1. Si$_5$Ge$_4$Sn (R3m), at a pressure of 4 GPa: r2SCAN electronic density of states near the Fermi level (within about 0.2 eV) 0.081 states/eV per atom
2. MnFePtPd (Pmmm), at a pressure of 5 GPa: PBEsol atomic volume 13.2 Å3/atom
3. A15 V3Ga (Pm-3n), spins ferromagnetic: PBE total magnetic moment per atom 0.20 μ_B/atom
4. Sc$_2$AlN$_3$ (I4/mmm): WC atomic volume 10.4 Å3/atom
5. GaAlCO (P3m1): PBEsol atomic volume 12.0 Å3/atom
6. MgZnO2 (R-3m), -1% biaxial strain in the (0001) plane: PBE (remark: without LO-TO splitting) highest phonon wavenumber at q = 0 (without LO–TO splitting) 531 cm^-1
7. BAlNP (R3m): PET-OMAD-S (machine-learned potential) E$_f$ -0.81 eV atom⁻¹
8. rhombohedral KNbO$_3$, ε$_{biax}$ = +1.6% in the (0001) plane: LDA calculated E$_g$^dir 2.654 eV